Computed values

formula	symmetry	case	theory	surface formation energy [J/m²]
(10-11)-oriented hexagonal SnGeTeS surface	#186	-	r2SCAN	0.3
Sr5V3O13	P-6	(10-10) surface	r2SCAN	0.7
(001)-oriented monoclinic Ti2Cr2ZnSi7 surface	#15	-	r2SCAN	1.4
(110)-oriented tetragonal Hf2ZrSi2 surface	#127	-	r2SCAN	2.3
(-131)-oriented triclinic Lu8O11 surface	#2	-	r2SCAN	1.1
(11-20)-oriented rhombohedral Nb5WOs2 surface	#166	-	r2SCAN	2.9
(101)-oriented tetragonal CaTiN2 surface	#129	-	r2SCAN	1.3
HfO2	P42/nmc	(201) surface	r2SCAN	1.4
(100)-oriented cubic Ni20Ga3B6 surface	#225	spin-unpolarized	r2SCAN	2.5
(010)-oriented orthorhombic K2SrBr4 surface	#55	-	r2SCAN	0.2
KLu2Sc3Ir4Au2	P4/mmm	(001) surface	r2SCAN	0.3
(010)-oriented monoclinic ThGeO4 surface	#14	-	r2SCAN	0.8
(021)-oriented monoclinic CoGeSb surface	#14	-	r2SCAN	0.9
(010)-oriented wurtzite-derived Zn3MoN4 surface	-	-	r2SCAN	1.0
LaNiZn	P-62m	(11-21) surface, no spin	r2SCAN	1.0
GaAlN2	P3m1	(01-13) surface	r2SCAN+rVV10	2.9